| compound | space group | case | functional | calculated band gap [eV] |
|---|---|---|---|---|
| SnGeSiN4 | Pm | -1.2% (100) biaxial strain | HSE06@PBE | 3.07 |